First-principles data

Experimentally, YNbO4 (M fergusonite (monoclinic), C2/c) has a highest zone-centre phonon of 832 cm⁻¹ (Raman-active modes only, Raman spectroscopy). Within GGA-PBEsol, YNbO4 (space group P2/c) (remark: without LO-TO splitting) is found to have a highest-frequency Γ mode without LO–TO splitting of 795 1/cm.